Computed values

crystal & symmetry & system & theory & mean outward shift of the defect site's first shell of neighbours [Å] & largest shift of a host atom [Å] \\
\hline
orthorhombic Nb₂MoReSe₈ & Pmm2, no. 25 & neutral Re antisite on the Nb site (site 2 of 2), 24-atom simulation cell & r²SCAN+rVV10 & -0.054 & 0.085 \\
rhombohedral Cd₇S₄Se₃ & R3m, no. 160 & neutral Se monovacancy (site 3 of 3), 42-atom simulation cell & DFT-PBEsol & -0.524 & 0.771 \\
tetragonal MnNiZn₆ & P4/mmm, no. 123 & neutral Zn monovacancy (site 2 of 2), 32-atom simulation cell & DFT (r2SCAN) & -0.035 & 0.186 \\
hexagonal Sn₆GeO₈ & P6₃mc, no. 186 & neutral O monovacancy (site 1 of 4), 30-atom simulation cell & DFT (r2SCAN) & -0.181 & 0.319 \\
triclinic Ga₅Al₃P₅As₃ & P1, no. 1 & neutral Ga monovacancy (site 1 of 5), 32-atom simulation cell & DFT (r2SCAN) & 0.067 & 0.545 \\
SrRh6SiAs3 & P-6m2 & neutral Si-on-As antisite, 33-atom cell & DFT (r2SCAN) & -0.036 & 0.044 \\
tetragonal MnAu₁₂Ag₃ & P4/mmm, no. 123 & neutral Ag monovacancy (site 1 of 2), 32-atom simulation cell & DFT (r2SCAN) & -0.046 & 0.073 \\
cubic Ta₃Pd & Pm3̄n, no. 223 & neutral Pd monovacancy, 32-atom simulation cell & DFT (r2SCAN) & -0.050 & 0.060 \\
monoclinic W₃MoGe₂Si₆ & Pm, no. 6 & neutral Si monovacancy (next to 1 Mo, 5 Si and 4 W), 24-atom simulation cell & DFT (r2SCAN) & -0.023 & 0.137 \\
monoclinic LaZn₅Ga₇ & C2, no. 5 & neutral Zn monovacancy (next to 6 Ga and 4 Zn), 26-atom simulation cell & DFT (r2SCAN) & -0.119 & 0.316 \\
tetragonal Na₂MnSnSe₄ & I4̄, no. 82 & neutral Na monovacancy (site 1 of 2), 32-atom simulation cell & DFT (r2SCAN) & -0.223 & 0.565 \\
Ta2Mo2Se5Te3 & P1 & neutral Ta vacancy (next to 5 Se and 1 Te), 24-atom cell & r²SCAN+rVV10 & 0.078 & 0.602 \\